Cs2YbCl4 (I4/mmm, No. 139) by r²SCAN -> calculated smallest direct gap 0.747 eV